First-principles data

| Crystal | System | Theory | Remark | 0 K thermochemical threshold energy [eV] |
|---|---|---|---|---|
| electron-impact ion-pair formation from gas-phase BCl<sub>2</sub>(PH<sub>3</sub>) producing BCl<sub>2</sub>⁻ and PH<sub>3</sub>⁺ | - | ωB97M-V//ωB97X-D3(BJ) | not checked against measurements | 9.25 |
| gas-phase ion-pair formation e⁻ + ZnEt(NMe2) → Zn(NMe2)⁻ + C2H5⁺ + e⁻ | - | PBE0-D3(BJ)//ωB97X-D3(BJ) | not checked against measurements | 9.66 |
| gas-phase ion-pair formation e⁻ + GaCpMe → GaMe⁺ + Cp⁻ + e⁻ | - | ωB97M-V//ωB97X-D3(BJ) | not checked against measurements | 7.20 |
| the gas-phase dissociative electron attachment e⁻ + SiMe2 → SiMe⁻ + CH3 | - | B2GP-PLYP-D3(BJ)//ωB97X-D3(BJ) | not checked against measurements | 2.31 |
| gas-phase dissociative ionization e⁻ + SnCl2(NHMe2) → SnCl2 + HNMe2⁺ + 2 e⁻ | - | r²SCAN-D4//ωB97X-D3(BJ) | not checked against measurements | 9.12 |
| the gas-phase dissociative electron attachment e⁻ + CF2=CH → CF2C⁻ + H | parent molecule: 2,2-difluorovinyl radical | PBE0-D3(BJ)//ωB97X-D3(BJ) | not checked against measurements | 2.14 |
| the gas-phase dissociative electron attachment e⁻ + IrOCl → IrCl⁻ + O | - | CCSD(T)//ωB97X-D3(BJ) | not checked against measurements; some of this molecule's thresholds have a large triples correction; spin-contaminated; a ground state's spin is unsure | 3.51 |
| ion-pair production in the gas phase (e + WClBr3 → WBr3⁺ + Cl⁻ + e) | - | PBE0-D3(BJ)//ωB97X-D3(BJ) | not checked against measurements; a ground state's spin is unsure | 8.34 |